With r2SCAN+U, we obtain for FePd3O6 [Cmmm] a formation enthalpy of -0.85 eV atom⁻¹.